First-principles data

1. SiO2/4H-SiC (polar faces, model 4), added F atom (bonded to 1 Si at 1.61 Å; 0.4 Å into the amorphous SiO2 from the interface at the Si face (0001) of 4H-SiC) at a regular C-C bond with added 2 F (charge 0; 0.4 Å into the 4H-SiC from the interface at the Si face (0001) of 4H-SiC) in a stack: HSE06 ΔSCF (remark: atoms' shifts narrowly missed their lab check; one small model of the interface; a bond of the stack has broken; the named bond stays whole, and another breaks) binding-energy separation between the F 1s core level and the 4H-SiC VBM (calibrated with one measured line) 684.06 eV
2. HF-induced splitting of Ge(OH)-OGeOH (GeO model cluster) at its Ge–O bond with H3O⁺ as co-reactant under aqueous conditions, explicit solvation by 3 extra waters, 1 molar etchant in preassociated form, associative channel: ωB97M-V/SMD//B3LYP-D4 (remark: this method missed its lab check; in ωB97M-V/SMD it lies below a neighboring minimum, so is no barrier from that side) Gibbs free energy of TS3 (H transfer) relative to the separated reactants at 25 °C -42.9 kJ/mol
3. N on O's site near the interface of amorphous Al2O3 on amorphous InGaZnO4, 6.6 Å into the amorphous InGaZnO4 from interface 2, at a site bonded to 2 Ga + 1 In + 1 Zn: HISS (remark: one site in one model; a metastable level in HSE06; includes a wider rearrangement of the stack; not converged with the cell's size; an unsure charge correction; its depth differs with its charge; the same calculation in HSE06 missed its lab check) defect level (+2/+1) above EV of a-InGaZnO4 2.22 eV
4. reaction MoO2(acac)2* → MoO2(CH3C(O)CC(CH3)O)(acac)* + H* on Mo(110) precovered with 14.3 Zn per nm², 1.75 nm² cell, acac: acetylacetonate: harmonic transition-state theory on optB88-vdW//rev-vdW-DF2 (remark: the same calculation in rev-vdW-DF2 missed its lab check on clean surfaces' barriers; may be too fast, as any rise to the separated fragments isn't counted) 200 °C forward rate constant, log10(k/s⁻¹) -8.0, 300 °C forward rate constant, log10(k/s⁻¹) -4.4, 400 °C forward rate constant, log10(k/s⁻¹) -1.8, log10 of the fraction of gas-phase collisions with the surface that lead to reaction at 300 °C -6.6
5. InAlP2 in the P-4m2 structure with 6.25% substitution of Al by Cd (6.8×10²⁰ cm⁻³), neutral dopants arranged periodically in an ordered alloy, fixed undoped r2SCAN cell, without spin-orbit interaction: r²SCAN (remark: not checked against measurements) v_doped/v_undoped (band velocity at the Fermi surface, supercell folding corrected) 0.93, spectral weight of the band crossing EF after unfolding 73 %, Cd character of the band at the Fermi surface 4.3 %, host band weight on the substitution site before doping (at the Fermi surface) 0.3 %
6. cubic boron arsenide (space group F-43m, no. 216), (Be_B + H_i) complex, charge 0, Cs symmetry, local vibrational mode: the 5th highest of 5, in a phonon gap: r²SCAN angle of the mode eigenvector to a ⟨111⟩ axis at the defect's beryllium atom 17 degrees
7. metathesis reaction HfH3F + AlH3 → HfH4 + AlH2F in the gas phase: collision-limit rate theory on CCSD(T)//ωB97X-D3(BJ) (remark: not checked against measurements; no saddle was found, and the real rate may be far lower; the pair may be trapped as a complex) upper bound on log10(k∞/cm³ molecule⁻¹ s⁻¹) at 100 °C -18.7, upper bound on log10(k∞/cm³ molecule⁻¹ s⁻¹) at 200 °C -16.7, upper bound on log10(k∞/cm³ molecule⁻¹ s⁻¹) at 300 °C -15.4, upper bound on log10(k∞/cm³ molecule⁻¹ s⁻¹) at 400 °C -14.5
8. tantalum disilicide (space group P6222, no. 180), freestanding 0.66-nm-thick (0001)-oriented thin film, 3-atomic-layer-thick film: PBEsol + non-self-consistent spin-orbit coupling on rescaled r2SCAN geometries Fermi-level DOS per atom 0.960 states/(eV atom)
9. [Hf(C5HF6O2)(OH)3(H2O)] species in an aqueous medium, distorted octahedral, singlet, ligand bound by 2 carbonyl O; ligand, in any protonation state: hexafluoroacetylacetonate: ωB97M-V/SMD//B3LYP-D4 with no outer waters HOMO energy -9.803 eV, ε_LUMO (orbital may be diffuse) -0.624 eV, Gibbs energy of solvation in a continuum solvent -114.1 kJ/mol, dipole moment 8.29 D
10. S adatom on bare AlN(10-10): transition-state theory on PBEsol with r2SCAN+rVV10's prefactor (remark: the same calculation in r2SCAN+rVV10 missed its lab check on barriers; assumes that the spin changes freely along the path) adatom hop rate per path along the second-easiest diffusion direction at 25 °C 7.4e-19 s⁻¹, adatom hop rate per path along the second-easiest diffusion direction at 100 °C 1.7e-12 s⁻¹, adatom hop rate per path along the second-easiest diffusion direction at 250 °C 2.9e-05 s⁻¹, adatom hop rate per path along the second-easiest diffusion direction at 400 °C 0.30 s⁻¹
11. step H2O* → OH* + H* on hfac-precovered Ru(0001) (1.3 hfac/nm²), 1.59 nm² cell, hfac: hexafluoroacetylacetonate: r2SCAN+rVV10//rev-vdW-DF2 (remark: not checked against measurements) reaction energy relative to isolated adsorbed species, without coadsorbate interactions -0.13 eV
12. monoclinic HfO2 (space group P21/c), Ca on Hf's site next to N on O's site, charge 0, spin 1/2, on the O site with 3 Hf at a mean 2.08 Å, about C1 symmetry, nucleus: O with 4 Hf at 2.15 to 2.27 Å, 3.6 Å from the atom with the most spin: HSE06 ¹⁷O principal hyperfine coupling constant (smallest in magnitude) -1.75 MHz, oxygen-17 hyperfine interaction tensor eigenvalue with the middle absolute value -1.81 MHz, ¹⁷O principal hyperfine coupling constant (largest in magnitude) -4.48 MHz, core correction A1c to the ¹⁷O Fermi-contact hyperfine coupling 0.56 MHz
13. pristine (10-10)-oriented slab of wurtzite-phase ZnO, surface O atom (bonded to 3 Zn, and to Zr of the adsorbate; 0.3 Å above the adsorbate-free surface's top heavy atom) beside the adsorbed product of the step Zr(NMe2)4 → Zr(NMe2)3* + NMe2*, adsorbed at a surface density of 0.75 × 10¹⁴ per cm²: HSE06 ΔSCF on r2SCAN+rVV10 geometries (remark: its lab check passed, but had no case like this; the product may have lower forms) O 1s binding energy (referenced to the vacuum level of the adsorbate-free surface, calibrated to one measured line) 535.71 eV, binding energy offset of the oxygen 1s photoemission peak from the substrate's own peak 0.34 eV
14. fluorinated β-Ga2O3 (010) surface with an F coverage of 11.6 nm⁻², ligand transfer F* + B(NMe2)3 → NMe2* + BF(NMe2)2, which hands NMe2 to a top Ga atom (originally bonded to 3 F and 2 O), lateral cell area of 1.37 nm²: r2SCAN+rVV10 (remark: not checked against measurements; the surface is metastable, as it has a lower form) energy of the most stable bound configuration located relative to reactants at infinite separation -2.27 eV, ΔE (most strongly bound state found → separated products) 1.12 eV
15. a-Ga-Zn-O (cation ratio Ga:Zn = 2:1), O atom (bonded to 2 Ga and 1 Zn; 2.75 Å from the defect) at an O vacancy holding two H (charge 0; as two H on metals; the missing O was bonded to 2 Ga and 1 Zn; nearest metals Ga at 1.7 Å, Ga at 1.9 Å, Zn at 2.0 Å, Zn at 3.0 Å and Ga at 3.1 Å): LAK on r2SCAN geometries (remark: such values missed their lab check; a learned potential made the glass) ¹⁷O quadrupole coupling constant (C_Q) 4.96 MHz
16. C-type dysprosium(III) oxide, vanadium on the Dy site, 24d Wyckoff site with 6 oxygen neighbors, average site–O distance 2.28 Å: r2SCAN with HSE06 band edges (remark: such peaks were too low in GaN; this method missed its lab check on levels) peak photon energy emitted if hole capture by the 0 charge state is radiative 1.82 eV
17. amorphous InGaZnO_x (In/Ga/Zn molar ratio 1/1/4), Ga atom (neighbours O at 1.89, 1.90, 1.94, 1.98 and 2.08 Å; nearest metal Zn at 3.20 Å; 2.57 Å from the defect) at interstitial H (charge +1; as a hydroxyl; nearest metals Zn at 2.3 Å, Ga at 2.4 Å, Zn at 2.5 Å, Ga at 2.6 Å and Zn at 3.1 Å): LAK on r2SCAN geometries (remark: such values missed their lab check; a learned potential made the glass; includes a lasting rearrangement of the glass; the sign means little, as η is near 1) C_Q (e²qQ/h) of ⁷¹Ga -7.7 MHz, η (EFG) 0.91
18. ordered Ga0.75Al0.25P (space group P-43m, no. 215), Ir_Ga, alloy with ordered site occupancies: r²SCAN (remark: this charge state isn't settled) Bader charge of the Ir atom in charge state 0 -0.18 e, Bader charge of the Ir atom in charge state -1 -0.19 e, Bader charge of the Ir atom in charge state -2 -0.32 e
19. deposition of solid W from one WCl6(g) and 2 (CH3)2NNH2(g), releasing 2 CH3NCH2(g), N2(g) and 6 HCl(g): CCSD(T) with measured sublimation enthalpies change in enthalpy on reaction, ΔH, at 298 K -0.20 eV
20. the 180° domain wall on (100) in polar orthorhombic (Pca21) Zr0.75Hf0.25O2, with the tetragonal pattern reversed and the polar layers in register, cations ordered with one Hf in each 12-atom cell: r2SCAN+rVV10 (remark: not checked against measurements; the functionals may have ended in unlike forms of the wall) γDW 233.8 mJ/m²
21. amorphous SiO2 capped with amorphous ZrO2, Zr atom (bonded to 7 O at 2.00 to 2.57 Å; 4.2 Å from the defect's centre; 2.9 Å into the amorphous ZrO2 from the interface) at interstitial H (charge -1; 3.1 Å into the amorphous ZrO2 from the interface) in a stack: HSE06 ΔSCF (remark: atoms' shifts narrowly missed their lab check; one small model of the interface) core-level shift (CLS) of Zr 3d from its mean binding energy inside the pristine (defect-free) amorphous ZrO2 -0.35 eV
22. cleavage of TiCl4* into TiCl3* + Cl* on an Al3Ti(110) slab terminated by Al and pre-covered by 5.7 C2H5 per nm², simulation cell of 1.4 nm² in the surface plane: rev-vdW-DF2 (remark: this method missed its lab check on clean surfaces' barriers; the program warned about an electronic state; the layer rearranges into a higher form than its reference, and a lower one may exist; only an estimate, as no saddle converged) Ea from the adsorbed reactant 1.36 eV, TS energy vs. gas-phase reactant 0.99 eV
23. reaction Si2Cl6* → 2 SiCl3* on Si-terminated C54-TiSi2(111) precovered with 8.8 Si per nm², simulation cell of 1.36 nm² in the surface plane: optB88-vdW//rev-vdW-DF2 (remark: not checked against measurements) reaction energy relative to isolated adsorbed species, without coadsorbate interactions -1.00 eV
24. CdF2 (111) surface, reaction Cd* + F* + HBr(g) → CdBr* + HF(g) at a top Cd atom (originally bonded to 7 F), lateral cell area of 1.50 nm²: RPBE//r2SCAN+rVV10 (remark: not checked against measurements) energy of reaction for ligand uptake -0.73 eV